DFT results

DFT-r2SCAN gives the (001) surface of La2W2O9 [P-1] a γ<sub>surf</sub> of 0.62 J/m².
r2SCAN+rVV10 predicts that an Ag<sub>2</sub>In<sub>2</sub>Te<sub>3</sub>S(101) slab [C2] has a γ<sub>surf</sub> of 0.42 J/m².
DFT-r2SCAN predicts that a Fe<sub>8</sub>Al<sub>18</sub>Si<sub>5</sub>(11-23) slab [R-3] (without spin polarization) (remark: perhaps lowered by a distortion) has a γ<sub>surf</sub> of 1.67 J/m².
r2SCAN+D4 gives an ordered Hf<sub>0.5</sub>Zr<sub>0.5</sub>(01-18) slab [R-3m] a γ<sub>surf</sub> of 1.67 J/m².
DFT-r2SCAN gives a Li<sub>2</sub>CaO(001) slab [P4/nmm] a γ<sub>surf</sub> of 0.45 J/m².
r2SCAN+rVV10 predicts that the (0001) surface of CsNaY3(O2)F9 [P-6m2] has a γ<sub>surf</sub> of 0.66 J/m².
DFT-r2SCAN predicts that a Pd<sub>3</sub>Zn<sub>4</sub>(110) slab [Immm] has a γ<sub>surf</sub> of 1.25 J/m².
r2SCAN+rVV10 gives the (110) surface of CsTl3Br4 [Pm-3m] (remark: perhaps lowered by a distortion) a γ<sub>surf</sub> of 0.16 J/m².
DFT-r2SCAN predicts that a Hf<sub>3</sub>GeO<sub>8</sub>(001) slab [I-42m] has a γ<sub>surf</sub> of 1.38 J/m².
DFT-r2SCAN gives a CrB-type YCo(010) slab [Cmcm] a γ<sub>surf</sub> of 0.79 J/m².
r2SCAN+rVV10 gives a Cs<sub>6</sub>AuCd(102) slab [Amm2] a γ<sub>surf</sub> of 0.13 J/m².
r2SCAN+rVV10 predicts that the (210) surface of Ca2AlGeO6 [Fm-3m] has a γ<sub>surf</sub> of 1.23 J/m².
DFT-r2SCAN gives a TlAuGeTe<sub>3</sub>(211) slab [I422] a γ<sub>surf</sub> of 0.22 J/m².
r2SCAN+rVV10 predicts that the (10-13) surface of Ca2GeSe3 [P-3m1] has a γ<sub>surf</sub> of 0.47 J/m².
r2SCAN+rVV10 predicts that an In<sub>5</sub>F<sub>12</sub>(210) slab [Im-3] has a γ<sub>surf</sub> of 0.34 J/m².
r2SCAN+rVV10 gives a ZnGa<sub>2</sub>Te<sub>2</sub>Se<sub>2</sub>(110) slab [C2] a γ<sub>surf</sub> of 0.52 J/m².
r2SCAN+rVV10 predicts that a Zn<sub>2</sub>SnP<sub>2</sub>Te(116) slab [I-4m2] has a γ<sub>surf</sub> of 0.74 J/m².
DFT-r2SCAN gives an AlTiNbO<sub>6</sub>(101) slab [P4<sub>2</sub>nm] a γ<sub>surf</sub> of 1.25 J/m².
DFT-r2SCAN predicts that an AgMgGaSe<sub>3</sub>(112) slab [Cm] has a γ<sub>surf</sub> of 0.40 J/m².
r2SCAN+rVV10 predicts that a CdTe(210) slab [Pa-3] (remark: perhaps lowered by a distortion) has a γ<sub>surf</sub> of 0.38 J/m².
r2SCAN+rVV10 predicts that an ordered Cs<sub>2</sub>Te<sub>1.5</sub>S<sub>1.5</sub>(210) slab [P2<sub>1</sub>] has a γ<sub>surf</sub> of 0.27 J/m².
DFT-r2SCAN predicts that a GaSI<sub>7</sub>(010) slab [Pc] has a γ<sub>surf</sub> of 0.07 J/m².
DFT-r2SCAN gives a Mn<sub>2</sub>Co<sub>4</sub>AlSi(11-20) slab [R-3m] a γ<sub>surf</sub> of 2.41 J/m².
DFT-r2SCAN gives the (011) surface of Ca6FeN5 [Pnma] a γ<sub>surf</sub> of 1.04 J/m².